DFT results

[PBEsol ΔSCF on r2SCAN+rVV10 geometries] α-quartz SiO2(10-10) with 7.6 vicinal silanols per nm², Al atom (bonded to 2 C and Cl, and to O of the surface) of intact adsorbed AlMe2Cl, coverage 0.76 per nm² (remark: not checked against measurements): Al 2p3/2 core-level shift with respect to Al bound to 2 C and Cl in gaseous dimethylaluminum chloride = -1.45 eV
[PBEsol ΔSCF on r2SCAN+rVV10 geometries] hydroxylated α-Al2O3(1-102), with 4.1 terminal OH and 4.1 bridging OH per nm², surface Al atom (bonded to 5 O, and to O of the adsorbate; 1.6 Å below the adsorbate-free surface's top heavy atom; one of 2 alike) beside reacted acetylacetone (enol) (split into C5H7O2 (on Al) and H (on O)), coverage 0.82 per nm² (remark: other products may be lower): ΔBE(Al 2p3/2) vs. the substrate peak = 0.50 eV